Task: estimate the r2SCAN meta-GGA result for Fe4WV3Zr4 (Amm2).
Answer: size of the spin moment per zirconium atom with spin-orbit interaction included 0.28 μB

Task: estimate the r2SCAN+rVV10 result for PuAg2Cs2Te4 (C2/m).
Answer: size of the spin moment per plutonium atom with spin-orbit interaction included 4.45 μB

Task: estimate the r2SCAN+rVV10 result for PtK5O2Te (P4/mmm).
Answer: size of the spin moment per platinum atom with spin-orbit interaction included 0.38 μB and size of the spin moment per oxygen atom with spin-orbit interaction included 0.20 μB

Q: What does r2SCAN meta-GGA give for Pt4Pd4Fe (I4/mmm)?
A: The size of the spin moment per iron atom with spin-orbit interaction included is 3.54 μB, the size of the spin moment per palladium atom with spin-orbit interaction included is 0.29 μB, the size of the spin moment per platinum atom with spin-orbit interaction included is 0.33 μB and the total spin moment M_spin with spin–orbit coupling (SOC) is 5.79 μB per formula unit.

Q: What does r2SCAN+U+rVV10 give for CuMoTeO6 (P-421m)?
A: The size of the spin moment per copper atom with spin-orbit interaction included is 0.76 μB and the total spin moment M_spin with spin–orbit coupling (SOC) is 1.00 μB per formula unit.

Q: What does r2SCAN+U+rVV10 give for FeCdTl2Cl6 (P4mm)?
A: The size of the spin moment per iron atom with spin-orbit interaction included is 3.58 μB.

Q: What does r2SCAN+rVV10 give for Cs2OsOCl5 (I4mm)?
A: The size of the spin moment per osmium atom with spin-orbit interaction included is 0.85 μB and the size of the spin moment per oxygen atom with spin-orbit interaction included is 0.54 μB.

Task: estimate the r2SCAN meta-GGA result for ScNi4Bi (F-43m).
Answer: size of the spin moment per nickel atom with spin-orbit interaction included 0.43 μB and total spin moment M_spin with spin–orbit coupling (SOC) 1.48 μB per formula unit

Task: estimate the r2SCAN+U result for Pu2ClF6 (Immm).
Answer: size of the spin moment per plutonium atom with spin-orbit interaction included 3.86 μB and total spin moment M_spin with spin–orbit coupling (SOC) 8.67 μB per formula unit

Task: estimate the r2SCAN+U result for RaMn(AsO4)2 (C2/m).
Answer: size of the spin moment per manganese atom with spin-orbit interaction included 2.57 μB

Q: What does r2SCAN meta-GGA give for Mn4PuS8 (R-3m)?
A: The size of the spin moment per plutonium atom with spin-orbit interaction included is 4.52 μB and the total spin moment M_spin with spin–orbit coupling (SOC) is 19.86 μB per formula unit.

Q: What does r2SCAN+U give for PuNpO4 (R-3m)?
A: The size of the spin moment per neptunium atom with spin-orbit interaction included is 2.52 μB, the size of the spin moment per plutonium atom with spin-orbit interaction included is 3.53 μB and the total spin moment M_spin with spin–orbit coupling (SOC) is 6.72 μB per formula unit.